Within r2SCAN meta-GGA, a (010)-oriented surface of Ti2HfN2 (space group No. 71) is found to have an E_vac − EF of 3.1 eV.